DFT results

Calculations on Rb4SSe in P4/mmm (ε_biax = -0.5% in the (001) plane) with PET-MAD-S 1.6+D3(BJ) (machine-learned potential) yield an energy difference ΔE with respect to the unstrained lattice of 0.197 meV atom⁻¹ and an average in-plane stress (tensile positive) of -0.163 GPa.
Calculations on B2NP in P-4m2 (+1% strain applied along the [001] axis) with PBEsol yield an energy difference ΔE with respect to the unstrained lattice of 1.194 meV atom⁻¹ and a uniaxial normal stress (compression negative) of 4.553 GPa.
Calculations on In5AlAs3Bi3 in P3m1 (-3% strain applied along the [11-20] axis) with r2SCAN yield an energy difference ΔE with respect to the unstrained lattice of 5.291 meV atom⁻¹ and a uniaxial normal stress (compression negative) of -1.807 GPa.
Calculations on BaSrPb4Te6 in C2/m (-2.4% uniaxial strain along [010]) with PBEsol yield an energy difference ΔE with respect to the unstrained lattice of 2.554 meV atom⁻¹ and a uniaxial normal stress (compression negative) of -0.953 GPa.
With PET-OMAD-S+D3(BJ) (machine-learned potential), we obtain for 2H-WSe2 in P63/mmc (+3% uniaxial strain along [11-20], other dimensions held) an energy difference ΔE with respect to the unstrained lattice of 10.72 meV atom⁻¹ and a uniaxial normal stress (compression negative) of 5.909 GPa.
With PET-OMAD-S (machine-learned potential), we obtain for wurtzite InP in P63mc (-1.5% biaxial strain in the (10-10) plane) an energy difference ΔE with respect to the unstrained lattice of 4.088 meV atom⁻¹ and an average in-plane stress (tensile positive) of -1.759 GPa.
With LDA, we obtain for CdZnTe2 in Pmm2 (+2% biaxial strain in the (001) plane) an energy difference ΔE with respect to the unstrained lattice of 3.964 meV atom⁻¹ and an average in-plane stress (tensile positive) of 1.045 GPa.
With r2SCAN, we obtain for Li2GeMoN4 in I-4 (+2% biaxial strain in the (001) plane, other dimensions held) an energy difference ΔE with respect to the unstrained lattice of 5.047 meV atom⁻¹ and an average in-plane stress (tensile positive) of 3.261 GPa.
With PET-MAD-S 1.6 (machine-learned potential), we obtain for Be3Zn2SeTe4 in R3m (-2.25% uniaxial strain along [11-20]) an energy difference ΔE with respect to the unstrained lattice of 3.252 meV atom⁻¹ and a uniaxial normal stress (compression negative) of -1.992 GPa.
Calculations on B3 MgSe (ε_biax = +2.4% in the (111) plane) with PBEsol yield an energy difference ΔE with respect to the unstrained lattice of 7.436 meV atom⁻¹ and an average in-plane stress (tensile positive) of 1.891 GPa.
Calculations on α-quartz GeO2 (ε_biax = +3% in the (0001) plane) with LDA yield an energy difference ΔE with respect to the unstrained lattice of 3.983 meV atom⁻¹ and an average in-plane stress (tensile positive) of 1.833 GPa.
With r2SCAN, we obtain for wurtzite AlAs in P63mc (+1.2% strain applied along the [0001] axis) an energy difference ΔE with respect to the unstrained lattice of 1.505 meV atom⁻¹ and a uniaxial normal stress (compression negative) of 1.770 GPa.
With r2SCAN, we obtain for CdHgSe2 in Cm (-0.75% biaxial strain in the (001) plane) an energy difference ΔE with respect to the unstrained lattice of 0.591 meV atom⁻¹ and an average in-plane stress (tensile positive) of -0.434 GPa.
Calculations on shirokshinite (KNaMg2Si4O10F2) (-3% strain applied along the [100] axis) with PBEsol yield an energy difference ΔE with respect to the unstrained lattice of 6.813 meV atom⁻¹ and a uniaxial normal stress (compression negative) of -5.863 GPa.
With r2SCAN, we obtain for hcp Ti (+2.4% biaxial strain in (10-10), no Poisson relaxation) (remark: doubtful) an energy difference ΔE with respect to the unstrained lattice of 16.43 meV atom⁻¹.
Calculations on ScInN2 in R-3m (-0.75% biaxial strain in the (0001) plane) with PET-OMAD-S (machine-learned potential) yield an energy difference ΔE with respect to the unstrained lattice of 1.755 meV atom⁻¹ and an average in-plane stress (tensile positive) of -3.222 GPa.